At the r²SCAN+rVV10 level, the (100) surface of YTaO4 (space group Pmn21) (7.1 Å film) shows a calculated E_gap of 3.55 eV. In the lab, bulk YTaO4 (phase not stated) shows an optical gap of 5.2 eV (luminescence excitation spectrum).
At the HSE06+D3 level, an isolated sheet of InSb₃STe₅ (space group Cm, no. 8) (1-layer-thick film) shows a calculated E_gap of 0.79 eV.
According to HSE06 hybrid DFT, Cs2InBr3Cl2 (space group Cm) (remark: doubtful: this method may have relaxed the cell to another structure than the given one) has a calculated E_gap of 4.28 eV.
According to r2SCAN meta-GGA, the PtFeO₂ (112̄0) surface (space group R3̄m, no. 166) (film thickness 5.6 Å) has a calculated E_gap of 0.00 eV.
At the DFT-LDA level, the (010) surface of Si (space group P21/m) (5.8 Å film, hydrogen-capped) shows a calculated E_gap of 2.24 eV. In experiments on bulk Si (Fd-3m), the band gap is 1.09 eV (pure).
At the HSE06 hybrid DFT level, the zinc bromide (110) surface (space group I4̄2d, no. 122) (film thickness 6.1 Å) shows a calculated E_gap of 4.65 eV.
At the r²SCAN+rVV10 level, CoCu₅Al (space group R3m, no. 160) shows a calculated E_gap of 0.00 eV.
According to PBEsol+DMFT, LaScMn₆Rh₆P₈ (space group P6̄m2, no. 187) has a calculated E_gap of 0.00 eV.
At the DFT (PBEsol) level, ZnCdGe2As4 (space group P1) shows a calculated E_gap of 0.00 eV.
At the HSE06 hybrid DFT level, the (11-20) surface of MgCo4Ga3 (space group R-3m) (6.1 Å film) shows a calculated E_gap of 0.00 eV.
At the HISS+SOC level, Sn₂GeTe₄ (space group C2/m, no. 12) shows a calculated E_gap of 0.00 eV.
According to HSE06 hybrid DFT, Pd5Te (space group Cmmm) has a calculated E_gap of 0.00 eV. When Pd5Te (phase not stated) is measured, the band gap is 0 eV (a metal, no gap).